1. vacancy-compensated In-doped Pca2₁ HfO₂, In on 6.25% of cation sites and vacancies on 1.56% of O sites, (001) epitaxial film, biaxial strain of 0%, alloy modelled by one Hf₃₀In₂O₆₃ SQS, spatially uniform switching where the spacer layers turn polar and the polar layers turn into spacers: HSE06 on r²SCAN+rVV10 geometries (remark: not checked against measurements) switching barrier 66.1 meV per formula unit
2. wurtzite GaN with Li on 4.17% of the cation sites and Nb on 4.17% of the cation sites, stress-free, one quasi-random Ga44Li2Nb2N48 cell, lowest unconstrained path found for polarization reversal in 48 formula units: r²SCAN+rVV10 (remark: not checked against measurements) switching barrier 111.6 meV per formula unit
3. Sr and Ge co-doped wurtzite AlN (8.33% and 8.33% of cation sites, respectively), zero stress, single Al₄₀Sr₄Ge₄N₄₈ SQS, homogeneous polarization switching via the nonpolar h-BN-like phase: r²SCAN+rVV10 (remark: not checked against measurements) switching barrier 323.3 meV per formula unit, energy of the reversed state relative to the start, with the dopants left in place 5.3 meV per formula unit, spontaneous polarization (half the charge switched along c) 130.4 μC/cm²
4. polar orthorhombic (Pca21) ZrO2 with Ga on 6.25% of the cation sites and compensating vacancies on 1.56% of the O sites, (111) film at 0% biaxial strain, one quasi-random Zr30Ga2O63 cell, lowest unconstrained path found for polarization reversal in 32 formula units: DFT-LDA (remark: not checked against measurements) switching barrier 25.8 meV per formula unit
5. Ca and Si co-doped wurtzite AlN (16.7% and 16.7% of cation sites, respectively), (0001) epitaxial film, biaxial strain of +3%, alloy modelled by one Al₃₂Ca₈Si₈N₄₈ SQS, spatially uniform P reversal passing through hexagonal BN-like layers: DFT (PBEsol) (remark: not checked against measurements) switching barrier 264.0 meV per formula unit, energy of the reversed state relative to the start, with the dopants left in place -4.6 meV per formula unit, spontaneous polarization (half the charge switched along c) 113.0 μC/cm²
6. O-doped wurtzite Al₀.₇₅Sc₀.₂₅N with O on 6.25% of anion sites and charge-compensating vacancies on 2.08% of cation sites, (0001) epitaxial film, biaxial strain of +3%, alloy modelled by one Al₃₅Sc₁₂N₄₅O₃ SQS, spatially uniform P reversal passing through hexagonal BN-like layers: r2SCAN meta-GGA (remark: not checked against measurements) switching barrier 118.9 meV per formula unit, energy of the reversed state relative to the start, with the dopants left in place 8.8 meV per formula unit
7. polar orthorhombic (Pca21) ZrO₂ with Ti on 12.5% of the cation sites, film orientation (111), biaxial strain 0%, one Zr₂₈Ti₄O₆₄ SQS, switching path: uniform, via tetragonal: DFT (PBEsol) (remark: not checked against measurements) switching barrier 37.4 meV per formula unit, energy of the reversed state relative to the start, with the dopants left in place 3.2 meV per formula unit, spontaneous polarization (half the charge switched along c) 53.5 μC/cm²
8. Li and Ga co-doped wurtzite ZnO (16.7% and 16.7% of cation sites, respectively), stress-free, single Zn₃₂Li₈Ga₈O₄₈ special quasirandom structure, lowest-barrier path found without constraints for polarization reversal in 48 formula units: r2SCAN meta-GGA (remark: not checked against measurements) switching barrier 48.8 meV per formula unit